First-principles data

Compound & Symmetry & System & Functional & Remark & Result \\
\hline
pair of neutral Mo and Cs atoms in vacuum & - & lowest electronic state found, relative to the separate atoms & scalar-relativistic CCSD(T) & not checked against measurements & V(r = 0.8 Å) 658.9 eV; V(r = 0.9 Å) 422.7 eV; V(r = 1 Å) 279.5 eV; V(r = 1.1 Å) 187.1 eV; V(r = 1.2 Å) 126.1 eV; V(r = 1.3 Å) 85.77 eV \\
rutile titania & P4$_{2}$/mnm, #136 & gallium substitutional on titanium ($\mathrm{Ga_{Ti}}$), charge +1, spin 1, about Cs symmetry, nucleus: Ti with 6 O at 1.84 to 2.13 Å, 2.13 Å from the atom with the most spin, mean of 2 alike & HSE06 & - & integrated p spin density inside the atomic PAW sphere -0.003 electrons; d-projected spin magnetization within the atom's PAW sphere -0.019 electrons \\